1. tetragonal HfNi2Si2 [P4/nmm, tetragonal], neutral vacant Hf site, 40-atom cell: PBEsol N(E) within ~0.4 eV of EF 0.489 states/eV per atom
2. trigonal Zr2NiAu3Al2 [P3m1, trigonal]: r2SCAN N(E) within ~0.4 eV of EF 0.458 states/eV per atom
3. cubic Hf3Zn3N [Fd-3m, cubic], Nb incorporated on the Hf sublattice, 1 in 12: HSE06 N(E) within ~0.4 eV of EF 0.453 states/eV per atom
4. tetragonal YNi4Sb2 [P42/mnm, tetragonal], neutral vacant Y site, 28-atom cell: TM N(E) within ~0.4 eV of EF 0.872 states/eV per atom
5. trigonal Ga2Al4N3As3 [P3m1, trigonal], neutral vacant N site (next to 4 Al), 36-atom cell: PBEsol N(E) within ~0.4 eV of EF 0.200 states/eV per atom
6. tetragonal Ti5Se4 [I4/m, tetragonal], Zr incorporated on the Ti sublattice (7-fold site), 1 in 15: HSE06 N(E) within ~0.4 eV of EF 0.538 states/eV per atom
7. rhombohedral Mn2Se3 [R-3, rhombohedral]: mBEEF N(E) within ~0.4 eV of EF 0.460 states/eV per atom, spin polarization P close to the Fermi level 31.55 %, largest atomic spin magnetic moment 3.752 μ_B
8. cubic ScNi4Cd [F-43m, cubic]: r2SCAN N(E) within ~0.4 eV of EF 0.760 states/eV per atom
9. tetragonal WMo3Ge5Si3 [P4mm, tetragonal], neutral Si on the Mo site (next to 9 Ge and 1 Si), 48-atom cell: r2SCAN N(E) within ~0.4 eV of EF 0.223 states/eV per atom
10. hexagonal Pd2Sn3 [P63/mmc, hexagonal]: r2SCAN+SOC N(E) within ~0.4 eV of EF 0.321 states/eV per atom
11. Mg2NiS2O2 [Cmmm]: BEEF-vdW N(E) within ~0.4 eV of EF 0.313 states/eV per atom, spin polarization P close to the Fermi level 24.66 %, largest atomic spin magnetic moment 0.491 μ_B
12. fct CoPt, Ir incorporated on the Pt sublattice, 12.5% Ir: r2SCAN+SOC N(E) within ~0.4 eV of EF 0.888 states/eV per atom, cell spin magnetic moment 19.54 μ_B, largest atomic spin magnetic moment 2.103 μ_B, maximum magnitude of the site-projected orbital moment 0.095 μ_B